| compound | symmetry | system | method | lowest q = 0 optical phonon frequency ν<sub>opt</sub> (minus sign if imaginary) [1/cm] |
|---|---|---|---|---|
| Cu2Ga2Te3S | C2 | - | DFT (r2SCAN) | 63.37 |
| In<sub>3</sub>Al<sub>2</sub>P<sub>3</sub>Sb<sub>2</sub> | #160 | - | PET-OMat-S+D3(BJ) (machine-learned potential) | 28.52 |
| Fe<sub>2</sub>CoNiPd<sub>4</sub>P<sub>4</sub> | #121 | shear strain of +2.25% between the [100] and [001] directions | DFT (r2SCAN) | 59.55 |
| Hg2BrI | P42cm | on the lattice of Au2BrI | rVV10 | -54.95 |